the reaction chd* → cyclo[CH2CHCHCHCHCH]* + H* on Ru(0001) precovered with 2.9 tmm per nm² (1.02 nm² cell, chd: 1,3-cyclohexadiene, tmm: trimethylenemethane) was studied in rev-vdW-DF2, where its C-H bond length in the transition state (breaking bond) equals 1.50 Å, its ν‡ (magnitude of the imaginary frequency, fixed slab) equals 847 cm⁻¹, its net atomic Bader charges summed over the adsorbate in the transition state equals -0.49 e and its zero-point energy correction to the forward activation energy equals -0.10 eV.
An O atom (bonded to 2 In, 1 Ga and 1 Zn at 1.86 to 2.27 Å) in a-In–Ga–Zn–O with cation ratio In:Ga:Zn = 3:2:1 (defect-free, quenched sample 8) was studied in LAK on r2SCAN geometries (remark: such values missed their lab check; a learned potential made the glass; the sign means little, as η is near 1), where its oxygen-17 quadrupolar coupling C_Q equals -1.94 MHz.
Within r2SCAN+rVV10, a Pca2_1 Hf$_{0.5}$Zr$_{0.5}$O$_2$ (101) slab in vacuum (8 cation layers) (polar axis c, Hf and Zr in alternate planes, with 4 H2O taken up on each face per 37 Å² cell) (remark: not checked against measurements; includes the effect of the field from its faces' net charge; it may have no barrier to the lower form; only metastable) is found to have an E$_{rel}$ with respect to the lowest minimum located for this film of 88 meV per cation.
amorphous Ga-Zn oxide (Ga:Zn = 2:1) (defect-free) was studied in r2SCAN with semicore states (remark: such values missed their lab check; a learned potential made the glass), where its highest average absolute ⁶⁷Zn quadrupole coupling constant C_Q of 8 quenched models equals 26.5 MHz, its 1σ quench-to-quench scatter of the mean absolute C_Q of ⁶⁷Zn (8 quenched samples) equals 2.1 MHz, its gallium-71 mean absolute C_Q (average of 8 quenched samples) equals 17.4 MHz, its mean size of the quadrupole coupling C_Q of ⁷¹Ga, lowest of 8 quenched samples equals 16.4 MHz, its gallium-71 mean absolute C_Q (max of 8 quenched samples) equals 18.3 MHz and its 1σ configurational spread of the mean ⁷¹Ga quadrupole coupling magnitude C_Q among 8 quenched configurations equals 0.9 MHz.
H in an interstitial position next to an O vacancy defect in α-stannous oxide [P4/nmm] (charge +1) was studied in DFT-r2SCAN (remark: such values missed their lab check; the H fills the vacancy), where its O 1s binding-energy shift from the defect-free crystal in the initial-state approximation (average of 4 atoms 2.6 Å from the defect center) equals 0.30 eV and its O 1s binding-energy shift from the defect-free crystal in the initial-state approximation (average of 4 atoms 3.8 Å from the defect center) equals 0.27 eV.
hexafluoroacetylacetone (enol) adsorbed on hydroxylated bixbyite In2O3(111), with 3.4 bridging OH per nm² (coverage 0.56 per nm², intact) was studied in HSE06-D3//r2SCAN+rVV10 (remark: not checked against measurements; at best metastable, as a reacted form is lower in r2SCAN+rVV10), where its E$_{ads}$ (negative for stable adsorption) equals -1.50 eV.
Ge on La's site next to Si on La's site in hexagonal La2O3 [P-3m1] (charge +1, spin 1/2, about C1 symmetry, nucleus: Si with 4 O at 1.64 to 1.67 Å and 2 La at 3.24 to 3.25 Å, part of the defect, 3.73 Å from the atom with the most spin) was studied in DFT-HSE06 (remark: this charge is never the stable one), where its net spin within the atom's Voronoi cell equals 0.001 electrons and its d-orbital spin population in the atom's PAW sphere equals 0.001 electrons.
An O atom (bonded to 2 Ga and 1 Zn; 2.89 Å from the defect) at interstitial H (charge -1; as H on metal; nearest metals Ga at 1.6 Å, Ga at 2.5 Å, Zn at 2.7 Å, Ga at 2.8 Å and Zn at 3.0 Å) in a-GaZnO (Ga:Zn = 1:1) was studied in LAK on r2SCAN geometries (remark: such values missed their lab check; a learned potential made the glass; usually not the lowest form at this charge; includes a lasting rearrangement of the glass), where its oxygen-17 quadrupolar coupling C_Q equals 4.97 MHz.
A N vacancy defect next to Be incorporated on the Al sublattice in wurtzite aluminium nitride (charge 0, atom: Be with 3 N at 1.71 Å, part of the defect) was studied in r2SCAN ΔSCF (remark: such values missed their lab check, which had only other elements), where its Be 1s core-level binding energy shift relative to substitutional Be on the Al site in charge state -1 equals 0.69 eV.
a regular Si-N bond near the interface of nitrided SiO2 on Si0.75Ge0.25(110) strained to Si (0.2 Å into the amorphous SiO2 from interface 1, total charge 0, reaction: Si-N + H2 → Si-H + H-N) was studied in r2SCAN+rVV10 + transition-state theory with a kT/h prefactor (remark: one path at one site in one model; may include a change elsewhere in the stack; not checked against measurements), where its log10 of the ZPE-corrected forward rate constant in s⁻¹ at 125 °C equals 0.3, its log10 of the ZPE-corrected forward rate constant in s⁻¹ at 400 °C equals 5.7, its log10 k$_r$ (s⁻¹, ZPE-corrected, T = 125 °C) equals -8.7 and its log10 k$_r$ (s⁻¹, ZPE-corrected, T = 400 °C) equals 0.3.
The etch step *NH + HBr(g) → Br (on 3 Mo) + *NH-H (HBr splitting its H-Br bond; once the site has reacted with 1 HBr) on Mo$_2$N(001) (β phase, bare surface) (1.44 nm² cell) was studied in r2SCAN+rVV10 (remark: not checked against measurements; a barrierless path may exist; a higher saddle may lie on the way; a lower path may exist; r2SCAN+rVV10's magnetism here may be an artefact; the saddle covers only a later part of the step; the saddle covers only part of the step; the surface is metastable, as it has a lower form), where its activation energy of the reverse reaction equals 0.85 eV.
An In atom (bonded to 6 O; 3.57 Å from the defect) at interstitial H (charge +1; as a hydroxyl; nearest metals In at 2.6 Å, In at 2.7 Å, In at 2.7 Å, Zn at 2.8 Å and In at 2.9 Å) in a-InZnO (In:Zn = 2:1) was studied in DFT-r2SCAN (remark: such values missed their lab check, which had only other elements; a learned potential made the glass; includes a lasting rearrangement of the glass), where its ¹¹⁵In quadrupolar coupling constant C_Q equals -143 MHz and its EFG asymmetry parameter η equals 0.85.
Within LAK ΔSCF on r2SCAN geometries, an O atom (neighbours Ga at 2.04 Å (which has 5 O), In at 2.21 Å (6 O), In at 2.27 Å (6 O), In at 2.29 Å (6 O)) in a-In–Ga–Zn–O with cation ratio In:Ga:Zn = 2:1:2 (defect-free, quenched sample 7) (remark: not checked against measurements; a learned potential made the glass) is found to have an oxygen 1s core-level binding energy minus its mean value in the film without defects of -0.56 eV.
Within HISS, interstitial Si in zinc blende carborundum (net spin 0 μB at charge +4 and 1 μB at charge +3) (remark: this method missed its lab check) is found to have an E(4+/3+) - E$_{VBM}$ of 1.92 eV and an E$_{CBM}$ - E(4+/3+) of 0.83 eV.
Within RPBE on r2SCAN geometries, Ag incorporated on the Ir sublattice in iridium monosilicide [Pnma] (rich limits set by the pure elements or spontaneous vacancies, ignoring other compounds) (remark: not checked against measurements) is found to have a solution energy of Ag under Ir-rich conditions, relative to bulk Ag of 1.44 eV and a solution energy of Ag under Si-rich conditions, relative to bulk Ag of 0.12 eV.
Within optB88-vdW//rev-vdW-DF2, AlCl₃ adsorbed on Al-terminated Al₃Ta(110) precovered with 8.6 Cl per nm² (periodic surface cell of 1.4 square nanometres) (remark: the same calculation in rev-vdW-DF2 missed its lab check on clean surfaces; the surface itself rearranges; the layer rearranges into a higher form than its reference, and a lower one may exist; an adsorbed state may be short-lived; the layer has a lower arrangement that the search missed; may include a further rebuilding of the surface) is found to have an adsorption energy (negative values indicate binding) of -0.23 eV and a change in adsorption energy relative to the clean surface (positive = weaker binding) of 2.07 eV.